PBE0 predicts that Al₄AsSb₃ [P-4m2, tetragonal] has a calculated band-gap energy of 2.19 eV.